| formula | symmetry | system | functional | remark | result |
|---|---|---|---|---|---|
| SrMgRh4 | F-43m, #216 | neutral O_i center, 24-atom simulation cell | LDA | - | density of states within about 0.4 eV of the Fermi level 1.110 states/eV per atom |
| W2Mo7Pt3 | Pm, #6 | neutral Pt_W center, 24-atom simulation cell | optB88-vdW | - | density of states within about 0.4 eV of the Fermi level 0.783 states/eV per atom |
| ZrNiGe2 | P4/nmm, #129 | - | PBEsol | - | density of states within about 0.4 eV of the Fermi level 0.635 states/eV per atom |
| PdZrF6 | R-3, #148 | - | r2SCAN | doubtful: it relaxed to a cell whose proportions differ from the given one's by over 8% | density of states within about 0.4 eV of the Fermi level 0.646 states/eV per atom |
| ZrPtSi2 | P21/m, #11 | neutral Si_i center, 32-atom simulation cell | vdW-DF2 | - | density of states within about 0.4 eV of the Fermi level 0.337 states/eV per atom |
| Ta2BSe2 | - | P_Se center in a sheet, 1 of 14 replaced | r2SCAN+D3(BJ)-ATM | - | density of states within about 0.4 eV of the Fermi level 0.317 states/eV per atom |
| Zr4Co7Ge6 | Im-3m, #229 | Fe_Ge center, 1 of 12 replaced | r2SCAN | - | density of states within about 0.4 eV of the Fermi level 0.484 states/eV per atom; spin polarisation near the Fermi level 21.85 %; net spin moment of the cell 16.02 μB; largest spin moment on one atom 3.077 μB |
| Hf3Zr7Ga3Sb3 | P-62m, #189 | neutral Zr_Hf center, 32-atom simulation cell | HSE06 | - | density of states within about 0.4 eV of the Fermi level 0.431 states/eV per atom |
| rock-salt InTe | - | Ca_In center, 1 of 16 replaced | MS-B86bl | - | density of states within about 0.4 eV of the Fermi level 0.430 states/eV per atom |
| η2-AlCu | - | - | HSEsol | - | density of states within about 0.4 eV of the Fermi level 0.173 states/eV per atom |
| MoIrCo3Ni3 | P-4m2 | neutral Mo vacancy, 32-atom cell | r2SCAN+rVV10 | - | density of states within about 0.4 eV of the Fermi level 0.966 states/eV per atom; spin polarisation near the Fermi level -23.15 %; net spin moment of the cell 26.99 μB; largest spin moment on one atom 1.950 μB |
| YRuGa3 | Pm-3m, #221 | Ge_Ga center (14-fold site), 1 of 18 replaced | r2SCAN+rVV10 | - | density of states within about 0.4 eV of the Fermi level 0.372 states/eV per atom |